Compound & Space group & Method & net spin moment [μ_B/atom] \\
\hline
CsPtIrTe3 & C2/m & r2SCAN & 0.0 \\
Na6SrCaFe4(PO4)6 & R-3 & r2SCAN+U & 0.0 \\
Ga4Zr3O12 & C2/m & r2SCAN & 0.0 \\
Mn2ZnAl6Sb6Te3 & P31m & r2SCAN+rVV10 & 0.0 \\
Cu4Si2SeS5 & P1 & r2SCAN & 0.0 \\
Tl2PbBiIn3S8 & C2/m & r2SCAN & 0.0 \\
CaTa3ON5 & Ama2 & HSE06 & 0.0 \\
BaNb3O6 & P-62m & PBEsol & 0.0 \\
B3 BeS & - & r2SCAN & 0.0 \\
Nb2VSi6 & C222 & r2SCAN & 0.0 \\
Li2Be2SiS5 & P1 & HSE06 & 0.0 \\
LiLuNi2Zn2 & Cmmm & r2SCAN & 0.0 \\
LaAgOTe & P4/nmm & r2SCAN & 0.0 \\
MoS2 & P-6m2 & HSE06+D3 & 0.0 \\
Nb3ZnN & Cmcm & r2SCAN & 0.0 \\
SrAs2Te8Se2 & C2221 & HSEsol & 0.0 \\
TlAgBi2SnSe2S3 & P3m1 & r2SCAN+rVV10 & 0.0 \\
RuN3Cl2 & C2/m & r2SCAN+rVV10 & 0.0 \\
AlTa2O6 & P42/mnm & r2SCAN+rVV10 & 0.0 \\
In2Mo2O7 & I-4 & r2SCAN+U & 0.0 \\
CsAsO3 & P21/c & r2SCAN & 0.0 \\
MgAl2GeO6 & R3 & r2SCAN+U & 0.0 \\
NbO2 & Pnma & r2SCAN & 0.3 \\
WMo3O6 & R3 & r2SCAN+U & 0.0 \\